Relaxed structures from a DFT study of these cases:
- an O vacancy with added N near the interface of amorphous HfO2 on monolayer MoS2
- an O vacancy near the interface of amorphous HfO2 on monolayer MoS2

They can include metastable forms and reference structures, such as a clean host or a free molecule. Learned potentials proposed many of the starting structures, and made any amorphous part.

A periodic cell (H8Hf46Mo16NO95S32, charge +2, net moment 1 μB), relaxed in r2SCAN+rVV10:
198
Lattice="12.6898 0 0 0 10.9897 0 0 0 19.6023" pbc="T T T"
S 7.78 1.226 1.496
S 11.014 1.225 1.509
S 6.194 3.981 1.537
S 9.403 3.967 1.491
S 12.607 3.968 1.515
S 1.498 6.718 1.543
S 7.782 6.721 1.511
S 11.005 6.709 1.48
S 9.409 9.477 1.507
S 12.617 9.477 1.502
S 1.49 1.226 1.554
S 4.624 1.233 1.567
S 3.059 3.975 1.591
S 4.609 6.737 1.601
S 3.077 9.479 1.56
S 6.207 9.472 1.564
Mo 9.391 0.318 3.035
Mo 9.395 5.809 3.037
Mo 11.014 8.547 3.029
Mo 3.054 0.308 3.13
Mo 6.225 0.314 3.107
Mo 12.584 0.3 3.089
Mo 1.469 3.053 3.12
Mo 4.644 3.059 3.133
Mo 7.812 3.064 3.051
Mo 10.993 3.07 3.056
Mo 3.05 5.804 3.146
Mo 6.226 5.808 3.106
Mo 12.582 5.802 3.068
Mo 1.482 8.549 3.093
Mo 7.813 8.548 3.071
Mo 4.643 8.56 3.141
S 7.831 1.244 4.619
S 10.953 1.229 4.587
S 9.401 3.988 4.601
S 12.554 3.986 4.634
S 7.838 6.724 4.626
S 10.972 6.721 4.585
S 9.429 9.454 4.566
S 12.574 9.451 4.615
S 1.451 1.218 4.678
S 4.645 1.222 4.685
S 3.052 3.966 4.705
S 6.261 3.973 4.655
S 1.446 6.722 4.665
S 4.654 6.717 4.692
S 3.043 9.459 4.684
S 6.258 9.47 4.674
H 8.696 9.832 6.735
H 11.445 7.477 6.771
H 8.691 3.378 7.014
O 11.365 2.713 7.205
O 11.783 10.795 7.201
H 6.072 5.505 7.338
O 12.209 7.622 7.347
O 8.941 10.567 7.305
Hf 10.334 1.1 7.357
O 6.569 6.325 7.498
O 1.302 4.647 7.699
O 3.268 6.62 7.719
O 8.57 2.778 7.771
O 5.129 3.95 7.796
O 4.258 9.87 7.842
N 1.404 1.785 7.995
O 1.863 9.975 8.013
O 5.134 1.157 8.164
Hf 12.586 9.463 8.349
Hf 3.17 0.607 8.409
Hf 3.353 4.681 8.358
O 11.243 4.999 8.496
O 7.506 8.901 8.55
Hf 6.485 2.701 8.569
Hf 12.639 3.253 8.575
Hf 0.218 6.105 8.658
Hf 3.19 8.308 8.655
Hf 5.976 10.194 8.816
O 7.428 0.66 9.233
O 0.779 1.418 9.199
Hf 7.128 6.931 9.238
O 1.209 7.804 9.175
O 10.309 0.758 9.312
O 9.125 6.464 9.387
O 10.693 8.87 9.399
Hf 9.051 10.017 9.425
O 7.422 4.554 9.525
O 5.212 8.059 9.519
O 3.092 3.094 9.629
Hf 9.562 4.455 9.642
O 0.716 4.493 10.08
O 3.559 5.577 10.197
O 3.029 0.264 10.314
O 11.277 3.144 10.345
O 0.287 9.984 10.283
O 5.973 2.599 10.468
O 12.215 6.697 10.56
O 5.638 10.65 10.714
O 3.022 8.41 10.779
O 8.636 2.802 10.89
O 8.452 8.575 10.89
Hf 10.203 7.386 10.967
O 6.415 6.268 11.107
Hf 1.089 0.639 11.226
Hf 10.273 1.609 11.237
Hf 0.765 8.26 11.245
O 8.864 0.009 11.293
Hf 7.06 1.081 11.347
O 10.256 5.321 11.336
Hf 4.53 7.01 11.301
Hf 2.916 3.99 11.478
Hf 6.794 4.214 11.556
Hf 12.249 4.812 11.761
Hf 3.971 10.218 11.871
O 1.725 2.36 12.113
O 1.515 5.41 12.134
O 11.56 8.447 12.145
O 11.987 0.838 12.17
O 4.862 4.285 12.283
O 1.899 10.27 12.419
O 5.185 8.663 12.457
Hf 8.236 9.339 12.789
O 6.868 2.454 12.952
O 8.163 4.729 13.005
O 9.284 7.425 12.994
O 4.418 0.656 13.067
O 1.457 7.938 13.051
O 7.022 10.89 13.075
O 9.772 1.772 13.217
O 3.731 6.625 13.157
O 12.255 3.602 13.386
O 12.098 6.195 13.588
O 9.892 9.915 13.57
O 2.819 4.015 13.726
Hf 1.818 6.139 14.04
Hf 11.127 0.453 14.137
Hf 11.023 8.014 14.106
Hf 1.309 2.655 14.185
O 5.994 6.024 14.187
Hf 8.51 3.063 14.263
Hf 5.025 7.83 14.333
Hf 5.862 0.918 14.417
Hf 8.03 6.329 14.391
O 7.177 8.367 14.383
Hf 1.553 9.509 14.419
Hf 4.647 4.51 14.484
O 12.211 9.683 14.548
O 1.693 0.594 14.662
O 3.521 9.157 14.809
O 4.791 2.532 15.144
Hf 11.529 4.827 15.169
O 9.956 6.199 15.151
O 0.912 4.621 15.313
O 12.424 1.809 15.365
O 10.155 3.309 15.444
O 1.315 7.605 15.39
O 7.496 1.811 15.483
O 7.751 4.562 15.481
O 3.422 5.875 15.494
O 5.69 10.335 15.621
O 10.15 0.608 15.81
O 9.913 8.749 15.869
O 2.236 2.645 16.128
O 11.953 6.633 16.369
O 5.218 7.863 16.36
O 7.823 6.968 16.462
O 5.26 4.543 16.607
Hf 7.059 8.936 16.609
O 1.606 9.729 16.644
Hf 1.248 0.774 16.731
Hf 3.868 9.562 16.842
Hf 11.194 2.141 17.054
Hf 4.215 2.502 17.106
O 11.799 4.15 17.149
Hf 10.134 7.15 17.117
O 8.062 10.58 17.112
O 3.317 0.576 17.294
Hf 1.194 4.04 17.304
Hf 7.184 5.11 17.321
Hf 0.78 7.787 17.265
O 12.041 0.169 17.408
Hf 10.229 10.236 17.353
Hf 7.728 1.595 17.469
Hf 3.777 6.039 17.468
O 1.58 5.983 17.846
O 3.037 7.967 17.797
O 5.79 1.609 17.907
O 0.504 2.268 18.021
O 11.554 8.503 17.951
O 7.831 3.472 18.105
O 3.218 4.056 18.054
O 5.619 9.535 18.126
O 9.716 1.303 18.196
O 9.137 5.701 18.232
O 8.874 8.558 18.215
O 5.665 6.136 18.498
H 5.795 10.418 18.491
H 9.51 4.918 18.657
H 5.836 6.899 19.062
H 8.758 8.427 19.163

A periodic cell (H8Hf46Mo16NO95S32, charge +2, net moment 1 μB), relaxed in r2SCAN+rVV10:
198
Lattice="12.6898 0 0 0 10.9897 0 0 0 19.6023" pbc="T T T"
S 9.581 4.126 1.545
S 7.948 6.894 1.548
S 11.179 6.886 1.527
S 9.585 9.66 1.542
S 4.792 1.422 1.64
S 7.952 1.401 1.552
S 11.197 1.392 1.583
S 0.095 4.139 1.594
S 6.358 4.152 1.597
S 1.667 6.902 1.61
S 0.097 9.681 1.58
S 3.243 9.662 1.624
S 6.373 9.66 1.605
S 1.658 1.416 1.714
S 3.221 4.157 1.679
S 4.781 6.921 1.655
Mo 9.561 0.493 3.096
Mo 7.982 3.238 3.106
Mo 11.168 3.238 3.128
Mo 0.055 5.982 3.134
Mo 9.563 5.981 3.074
Mo 7.986 8.726 3.107
Mo 11.181 8.724 3.084
Mo 0.041 0.478 3.207
Mo 3.259 0.47 3.229
Mo 6.4 0.494 3.163
Mo 4.819 3.241 3.211
Mo 1.626 3.269 3.241
Mo 3.227 5.998 3.215
Mo 6.397 5.988 3.154
Mo 1.653 8.736 3.16
Mo 4.817 8.74 3.195
S 11.119 6.893 4.622
S 9.591 9.622 4.616
S 8 1.422 4.675
S 11.095 1.407 4.677
S 0.004 4.184 4.725
S 6.444 4.162 4.713
S 9.566 4.168 4.658
S 1.61 6.911 4.733
S 4.844 6.906 4.749
S 8.011 6.904 4.668
S 0.044 9.604 4.693
S 6.44 9.644 4.721
S 1.721 1.409 4.82
S 4.853 1.404 4.765
S 3.247 4.182 4.795
S 3.226 9.616 4.759
N 1.792 1.465 6.376
H 8.898 10.035 6.704
H 8.888 3.431 7.147
H 11.082 7.442 7.053
O 11.711 10.668 7.204
O 11.806 2.594 7.296
O 8.963 10.75 7.347
H 6.239 5.451 7.398
O 11.985 7.533 7.379
Hf 10.513 1.18 7.525
O 1.395 4.801 7.543
O 6.652 6.328 7.511
O 3.46 6.651 7.585
O 5.279 3.956 7.737
O 4.174 9.877 7.814
O 8.793 2.826 7.903
O 1.767 9.849 7.926
Hf 3.495 4.735 8.137
O 5.08 1.142 8.174
Hf 2.988 0.629 8.267
Hf 0.753 2.947 8.313
O 10.989 4.972 8.417
Hf 12.529 9.344 8.363
O 2.838 2.759 8.454
O 7.437 8.962 8.507
Hf 6.506 2.635 8.628
Hf 0.013 5.907 8.562
Hf 3.113 8.288 8.571
Hf 5.881 10.255 8.789
O 1.151 7.599 9.03
O 7.388 0.696 9.231
O 0.912 1.17 9.205
Hf 7.09 7.016 9.259
O 10.352 0.698 9.424
O 9.021 6.415 9.431
O 10.598 8.828 9.409
Hf 8.988 10.027 9.416
O 5.136 8.029 9.507
O 7.369 4.437 9.562
Hf 9.504 4.391 9.64
O 0.642 4.191 9.925
O 3.596 5.238 10.114
O 3.044 0.192 10.233
O 0.289 9.773 10.312
O 5.829 2.552 10.489
O 12.152 6.518 10.487
O 11.075 3.173 10.555
O 2.911 8.26 10.691
O 5.657 10.573 10.72
O 8.346 8.514 10.859
O 8.476 2.669 10.967
Hf 10.119 7.334 10.953
Hf 1.036 0.541 11.119
O 6.327 6.206 11.081
Hf 4.447 6.943 11.218
Hf 0.741 8.018 11.17
Hf 10.211 1.565 11.306
O 8.769 10.929 11.302
Hf 6.991 1.057 11.39
O 10.182 5.317 11.389
Hf 6.73 4.156 11.562
Hf 12.125 4.646 11.643
Hf 2.839 3.999 11.654
Hf 3.922 10.195 11.811
O 1.763 2.305 12.045
O 1.427 5.388 12.013
O 11.539 8.288 12.12
O 11.969 0.789 12.185
O 4.799 4.18 12.359
O 5.059 8.558 12.409
O 1.934 10.242 12.41
Hf 8.173 9.296 12.761
O 4.425 0.618 13.008
O 6.788 2.411 13.005
O 8.094 4.682 13.019
O 9.205 7.389 12.991
O 1.428 7.883 13.006
O 3.651 6.49 13.078
O 6.994 10.85 13.129
O 9.714 1.697 13.278
O 12.238 3.559 13.36
O 9.86 9.841 13.527
O 12.105 6.148 13.644
O 2.697 4.014 13.722
Hf 1.685 6.092 14.015
Hf 11.081 0.366 14.139
Hf 10.973 7.946 14.074
Hf 1.23 2.565 14.17
O 5.934 5.951 14.194
Hf 8.45 3.02 14.278
Hf 4.919 7.729 14.288
Hf 5.802 0.887 14.421
Hf 7.97 6.291 14.389
O 7.075 8.314 14.354
Hf 1.516 9.466 14.355
Hf 4.582 4.471 14.501
O 12.171 9.604 14.53
O 1.638 0.542 14.645
O 3.47 9.102 14.795
O 4.7 2.489 15.143
O 9.909 6.169 15.137
Hf 11.478 4.783 15.179
O 0.85 4.563 15.328
O 12.366 1.754 15.355
O 1.26 7.558 15.362
O 7.431 1.781 15.511
O 10.104 3.267 15.451
O 7.716 4.531 15.502
O 3.359 5.865 15.46
O 5.615 10.325 15.66
O 10.099 0.546 15.816
O 9.861 8.714 15.872
O 2.166 2.591 16.106
O 5.149 7.815 16.321
O 11.904 6.56 16.4
O 7.765 6.945 16.465
O 5.2 4.511 16.601
Hf 6.979 8.902 16.571
O 1.564 9.678 16.62
Hf 1.191 0.714 16.722
Hf 3.81 9.511 16.821
Hf 11.136 2.087 17.051
Hf 4.147 2.441 17.11
Hf 10.088 7.118 17.111
O 7.994 10.524 17.142
O 11.742 4.089 17.166
Hf 0.735 7.742 17.243
O 3.255 0.529 17.3
Hf 1.134 3.985 17.305
Hf 7.126 5.077 17.328
O 11.991 0.119 17.407
Hf 3.713 5.997 17.446
Hf 10.174 10.185 17.366
Hf 7.667 1.549 17.485
O 1.536 5.933 17.842
O 2.982 7.92 17.792
O 5.728 1.579 17.928
O 11.531 8.466 17.941
O 0.461 2.208 18.022
O 3.159 3.999 18.047
O 7.766 3.436 18.118
O 5.562 9.418 18.137
O 9.665 1.261 18.205
O 9.083 5.67 18.233
O 8.88 8.521 18.263
O 5.586 6.111 18.504
H 5.76 10.276 18.543
H 9.464 4.875 18.625
H 5.744 6.936 18.982
H 8.762 8.316 19.196

A periodic cell (H8Hf46Mo16NO95S32, charge +3), relaxed in r2SCAN+rVV10:
198
Lattice="12.6898 0 0 0 10.9897 0 0 0 19.6023" pbc="T T T"
S 11.19 6.891 1.533
S 9.592 9.656 1.549
S 4.798 1.42 1.647
S 7.963 1.399 1.555
S 11.2 1.392 1.568
S 0.102 4.146 1.583
S 9.59 4.126 1.55
S 6.367 4.154 1.603
S 1.678 6.908 1.617
S 7.96 6.892 1.557
S 0.102 9.677 1.575
S 3.255 9.659 1.621
S 6.385 9.657 1.61
S 1.673 1.417 1.717
S 3.228 4.158 1.682
S 4.793 6.919 1.654
Mo 9.577 0.494 3.098
Mo 7.987 3.234 3.109
Mo 11.194 3.241 3.118
Mo 0.064 5.983 3.137
Mo 9.578 5.981 3.079
Mo 7.996 8.725 3.113
Mo 11.195 8.729 3.091
Mo 0.037 0.477 3.185
Mo 3.263 0.461 3.24
Mo 6.41 0.492 3.166
Mo 4.834 3.242 3.212
Mo 1.621 3.275 3.24
Mo 3.237 5.999 3.216
Mo 6.404 5.992 3.158
Mo 1.678 8.745 3.162
Mo 4.829 8.739 3.198
S 11.133 6.893 4.625
S 9.602 9.627 4.615
S 8.009 1.421 4.676
S 11.125 1.409 4.663
S 0.014 4.185 4.732
S 6.452 4.163 4.714
S 9.586 4.158 4.654
S 1.624 6.918 4.731
S 8.022 6.901 4.672
S 0.058 9.629 4.681
S 6.45 9.645 4.723
S 1.776 1.429 4.838
S 4.865 1.402 4.77
S 3.251 4.182 4.791
S 4.853 6.906 4.756
S 3.241 9.613 4.772
N 1.822 1.473 6.363
H 8.903 10.028 6.718
H 11.011 7.44 7.15
H 8.906 3.43 7.156
O 11.695 10.652 7.171
O 11.818 2.576 7.258
O 8.957 10.76 7.34
H 6.239 5.449 7.401
O 11.945 7.528 7.378
Hf 10.51 1.175 7.544
O 1.39 4.801 7.529
O 6.657 6.326 7.498
O 3.457 6.649 7.578
O 5.271 3.952 7.729
O 4.166 9.876 7.806
O 8.804 2.809 7.898
O 1.756 9.851 7.912
Hf 3.492 4.735 8.146
O 5.072 1.139 8.173
Hf 2.98 0.627 8.272
Hf 0.748 2.95 8.313
O 10.982 4.956 8.402
Hf 12.517 9.34 8.362
O 2.827 2.761 8.462
O 7.435 8.962 8.499
Hf 6.5 2.629 8.632
Hf 0.004 5.902 8.56
Hf 3.105 8.288 8.565
Hf 5.872 10.248 8.792
O 1.136 7.605 9.007
O 7.385 0.692 9.229
O 0.902 1.168 9.197
Hf 7.09 7.014 9.255
O 10.369 0.683 9.43
O 9.022 6.414 9.425
O 10.59 8.827 9.402
Hf 8.979 10.024 9.422
O 5.135 8.035 9.498
O 7.368 4.431 9.553
Hf 9.501 4.388 9.645
O 0.626 4.2 9.908
O 3.596 5.235 10.117
O 3.037 0.188 10.231
O 0.283 9.773 10.306
O 5.824 2.551 10.489
O 12.148 6.518 10.482
O 11.074 3.168 10.552
O 2.901 8.253 10.678
O 5.652 10.574 10.721
O 8.341 8.513 10.855
O 8.475 2.669 10.964
Hf 10.115 7.333 10.956
Hf 1.029 0.541 11.119
O 6.322 6.203 11.071
Hf 4.443 6.948 11.214
Hf 0.735 8.019 11.167
Hf 10.209 1.564 11.314
O 8.767 10.93 11.302
Hf 6.987 1.055 11.394
O 10.18 5.315 11.387
Hf 6.73 4.156 11.562
Hf 12.123 4.644 11.647
Hf 2.849 3.993 11.664
Hf 3.919 10.2 11.817
O 1.759 2.305 12.041
O 1.425 5.375 12.011
O 11.534 8.288 12.118
O 11.966 0.786 12.19
O 4.805 4.174 12.367
O 5.05 8.558 12.408
O 1.928 10.242 12.406
Hf 8.17 9.294 12.763
O 4.422 0.627 13.006
O 6.79 2.409 13.005
O 8.09 4.682 13.021
O 9.201 7.388 12.99
O 1.424 7.881 13.001
O 3.647 6.485 13.07
O 6.988 10.847 13.128
O 9.713 1.697 13.282
O 12.233 3.554 13.361
O 9.856 9.84 13.531
O 12.1 6.143 13.634
O 2.699 4.009 13.728
Hf 1.684 6.089 14.01
Hf 11.078 0.363 14.144
Hf 10.972 7.944 14.075
Hf 1.226 2.563 14.171
O 5.931 5.95 14.197
Hf 8.448 3.022 14.281
Hf 4.911 7.724 14.287
Hf 5.8 0.89 14.422
Hf 7.966 6.292 14.39
O 7.07 8.315 14.353
Hf 1.513 9.464 14.353
Hf 4.583 4.467 14.506
O 12.168 9.601 14.535
O 1.633 0.541 14.646
O 3.469 9.107 14.792
O 9.903 6.168 15.137
O 4.7 2.488 15.153
Hf 11.476 4.783 15.175
O 0.847 4.563 15.326
O 12.363 1.753 15.361
O 1.266 7.557 15.357
O 7.428 1.782 15.513
O 10.101 3.267 15.456
O 7.712 4.531 15.508
O 3.361 5.869 15.457
O 5.613 10.332 15.667
O 10.095 0.547 15.823
O 9.853 8.717 15.878
O 2.164 2.59 16.11
O 5.146 7.818 16.321
O 11.9 6.571 16.383
O 7.76 6.948 16.468
O 5.195 4.513 16.612
Hf 6.977 8.908 16.563
O 1.561 9.678 16.619
Hf 1.187 0.714 16.724
Hf 3.806 9.512 16.82
Hf 11.133 2.091 17.053
Hf 4.144 2.438 17.117
Hf 10.084 7.117 17.108
O 11.738 4.096 17.167
Hf 0.731 7.743 17.236
O 7.99 10.527 17.159
O 3.25 0.528 17.31
Hf 1.131 3.986 17.302
Hf 7.118 5.082 17.329
O 11.986 0.12 17.418
Hf 3.709 5.998 17.444
Hf 10.17 10.185 17.368
Hf 7.664 1.555 17.485
O 1.53 5.935 17.845
O 2.981 7.922 17.799
O 5.726 1.578 17.943
O 11.531 8.46 17.948
O 0.456 2.212 18.03
O 7.753 3.443 18.135
O 3.155 4 18.056
O 5.561 9.418 18.143
O 9.66 1.271 18.214
O 9.081 5.674 18.244
O 8.882 8.52 18.271
O 5.581 6.135 18.513
H 5.761 10.287 18.524
H 9.463 4.858 18.591
H 5.738 7.008 18.896
H 8.762 8.293 19.198

A periodic cell (H8Hf46Mo16NO95S32, charge +3), relaxed in r2SCAN+rVV10:
198
Lattice="12.6898 0 0 0 10.9897 0 0 0 19.6023" pbc="T T T"
S 7.739 1.425 1.506
S 10.964 1.426 1.519
S 9.362 4.149 1.51
S 6.157 4.167 1.544
S 12.557 4.154 1.529
S 1.45 6.911 1.538
S 7.745 6.917 1.506
S 10.957 6.899 1.48
S 3.035 9.678 1.545
S 9.364 9.677 1.5
S 12.57 9.676 1.493
S 1.444 1.429 1.555
S 4.585 1.437 1.565
S 3.013 4.172 1.598
S 4.572 6.934 1.586
S 6.17 9.68 1.561
Mo 9.347 0.512 3.043
Mo 9.348 5.999 3.039
Mo 10.97 8.744 3.026
Mo 3.011 0.508 3.119
Mo 6.181 0.514 3.112
Mo 12.54 0.497 3.087
Mo 1.425 3.25 3.132
Mo 4.599 3.257 3.138
Mo 7.769 3.257 3.068
Mo 10.948 3.259 3.08
Mo 3.01 6.005 3.141
Mo 6.185 6.005 3.098
Mo 12.537 5.996 3.069
Mo 1.44 8.747 3.081
Mo 7.773 8.747 3.068
Mo 4.604 8.759 3.126
S 7.786 1.437 4.632
S 10.908 1.405 4.604
S 9.354 4.184 4.62
S 7.792 6.923 4.62
S 10.921 6.911 4.574
S 9.387 9.649 4.574
S 12.54 9.646 4.6
S 1.411 1.407 4.677
S 4.593 1.418 4.681
S 3.01 4.173 4.716
S 6.212 4.176 4.658
S 12.511 4.184 4.651
S 1.407 6.923 4.657
S 4.619 6.922 4.677
S 3.007 9.658 4.668
S 6.213 9.667 4.673
H 11.37 7.928 6.588
H 8.643 9.946 6.733
H 8.8 3.488 7.107
H 6.156 5.481 7.23
O 12.123 7.835 7.188
O 11.549 10.608 7.213
O 11.515 2.495 7.297
Hf 10.27 1.06 7.391
O 6.775 6.202 7.423
O 8.55 10.658 7.387
O 3.295 6.53 7.52
O 5.102 3.947 7.838
O 5.228 1.171 7.91
O 8.682 2.893 7.87
O 1.924 9.904 7.862
O 1.159 4.736 7.97
O 4.431 9.709 7.952
N 1.581 1.884 8.12
Hf 3.27 0.479 8.226
Hf 3.318 4.7 8.194
Hf 12.601 6.234 8.369
Hf 0.015 9.531 8.383
Hf 6.265 10.411 8.44
O 11.189 4.843 8.508
O 2.771 2.528 8.635
Hf 6.506 2.746 8.625
Hf 3.266 8.155 8.61
Hf 12.614 3.199 8.746
O 7.487 8.787 8.657
O 1.202 7.698 8.993
Hf 7.082 6.814 9.236
O 10.277 0.647 9.334
O 7.418 0.88 9.277
O 0.755 1.31 9.266
O 9.122 6.355 9.438
O 10.729 8.765 9.446
O 5.075 7.438 9.457
Hf 9.101 9.873 9.491
O 7.347 4.509 9.575
Hf 9.5 4.357 9.696
O 3.071 0.178 10.147
O 3.505 5.176 10.112
O 11.189 3.084 10.361
O 12.244 6.462 10.369
O 0.454 9.785 10.362
O 5.729 10.415 10.391
O 5.833 2.58 10.488
O 0.922 3.79 10.535
O 3.032 8.199 10.716
O 8.608 2.804 10.932
O 8.527 8.484 10.943
Hf 10.204 7.265 11.002
Hf 1.165 0.549 11.245
Hf 10.188 1.529 11.245
O 6.495 6.208 11.22
Hf 0.846 7.947 11.178
Hf 4.553 6.706 11.338
O 8.753 10.938 11.263
Hf 6.816 0.957 11.368
O 10.286 5.23 11.411
Hf 2.694 3.983 11.638
Hf 6.767 4.146 11.613
Hf 4.067 10.084 11.629
Hf 12.245 4.698 11.795
O 1.499 5.615 12.037
O 12.021 0.799 12.103
O 11.662 8.199 12.1
O 2.013 2.13 12.271
O 4.801 4.433 12.275
O 5.185 8.514 12.34
O 2.172 10.298 12.446
O 4.867 0.607 12.605
Hf 8.304 9.305 12.807
O 6.849 2.439 12.96
O 8.163 4.691 13.033
O 9.344 7.369 13.037
O 1.476 7.956 13.039
O 9.794 1.718 13.222
O 7.17 10.872 13.174
O 3.725 6.591 13.293
O 12.376 3.508 13.372
O 10.023 9.847 13.474
O 2.709 4.104 13.699
O 12.171 6.102 13.651
Hf 11.184 0.42 14.117
Hf 1.761 6.146 14.086
Hf 11.094 7.966 14.098
Hf 1.372 2.559 14.255
Hf 8.524 3.022 14.254
O 6.006 6.014 14.259
Hf 5.077 7.865 14.303
Hf 5.88 0.908 14.391
Hf 8.064 6.29 14.408
O 7.218 8.335 14.377
Hf 1.621 9.498 14.39
Hf 4.603 4.571 14.509
O 12.277 9.664 14.495
O 1.784 0.546 14.714
O 3.546 9.106 14.845
O 4.707 2.495 15.043
Hf 11.547 4.774 15.243
O 10 6.16 15.174
O 12.469 1.731 15.369
O 10.19 3.24 15.429
O 0.908 4.566 15.38
O 1.279 7.597 15.4
O 7.473 1.779 15.46
O 7.812 4.522 15.5
O 3.33 5.765 15.59
O 5.687 10.297 15.56
O 10.188 0.542 15.781
O 9.992 8.705 15.844
O 2.255 2.607 16.162
O 5.234 7.83 16.348
O 11.984 6.535 16.46
O 7.854 6.942 16.47
O 5.276 4.472 16.585
Hf 7.063 8.898 16.6
O 1.633 9.675 16.677
Hf 1.281 0.708 16.78
Hf 3.877 9.504 16.864
Hf 11.217 2.069 17.06
Hf 4.234 2.469 17.077
Hf 10.159 7.115 17.127
O 8.08 10.539 17.06
O 11.796 4.069 17.2
O 3.344 0.533 17.31
Hf 7.209 5.065 17.325
Hf 0.798 7.741 17.308
Hf 10.249 10.188 17.34
O 12.059 0.115 17.422
Hf 7.74 1.549 17.449
Hf 1.203 3.997 17.354
Hf 3.773 5.975 17.522
O 3.05 7.908 17.823
O 5.805 1.553 17.866
O 1.593 5.93 17.925
O 0.526 2.207 18.043
O 11.588 8.469 17.96
O 7.843 3.421 18.101
O 3.243 3.984 18.086
O 5.643 9.518 18.11
O 9.725 1.241 18.176
O 9.148 5.665 18.234
O 8.914 8.543 18.216
O 5.68 6.066 18.503
H 5.808 10.409 18.462
H 9.531 4.891 18.666
H 5.857 6.795 19.111
H 8.794 8.4 19.162
